* hexagonal TbYGa₄ in P6/mmm, neutral vacant Ga site (Va_Ga), 24-atom supercell, elemental reference states: MACE-MPA-0 (machine-learned potential) defect formation enthalpy ΔHf 1.42 eV
* trigonal Sn₂GeSeTe₂ in P3m1: WC (remark: doubtful: the gap is so narrow that the bands may be inverted) average electron effective mass 0.12 m_e
* TiO2 in Pnma, (001) surface, 13.5 Å film: PBE EA 3.91 eV; vs measured: TiO2 (phase not stated): electron affinity 4.2 eV (approximate, solar cell photoanode)
* tetragonal NaCuO in I4/mmm, Cd incorporated on the Cu sublattice (Cd_Cu), 1-in-12 replacement: PBEsol length of lattice vector a 8.865 Å, length of lattice vector c 4.676 Å, ⟨d⟩ from the doped site to its 2 NNs 2.185 Å, change in average atomic volume 2.285 %
* rhombohedral zinc silicon nitride in R-3m, (11-20) surface plane, d_slab = 7.1 Å: LDA calculated minimum direct band gap 0.353 eV
* C15 ZrV₂ in Fd-3m, neutral vacant vanadium site (Va_V), supercell size: 24 atoms, chemical potential limit: Zr-rich: PBEsol defect formation enthalpy ΔHf 2.13 eV
* rhombohedral potassium bismuth sulfide in R-3m, (11-20) surface plane, d_slab = 10.4 Å: PBE ionization potential (IP) 4.39 eV
* wurtzite aluminum nitride, C incorporated on the N sublattice (C_N), doped with 12.5% carbon: PBEsol total spin moment per cell 1 μ_B, largest local magnetic moment (spin contribution) 0.304 μ_B
* Cu2SSe in P3m1, neutral Se vacancy (site 1 of 3), 36-atom cell: LDA density of states N(E) averaged over approximately EF ± 0.4 eV 0.420 states/eV per atom
* ScPdSb, thin film exposing the (110) face, around 9 Å in thickness, indices relative to the ordered structure's axes, outermost Sb exchanged for Cd: PBEsol density of states N(E) averaged over approximately EF ± 0.2 eV 0.536 states/eV per atom
* monoclinic AgAlSb₄O₁₂ in P2/m, neutral F interstitial (Fᵢ), 36-atom supercell, elemental reference states: PBE defect formation enthalpy ΔHf -0.52 eV
* trigonal scandium(III) oxide in P-3m1, (0001) surface plane, d_slab = 16.6 Å: LDA EA 3.73 eV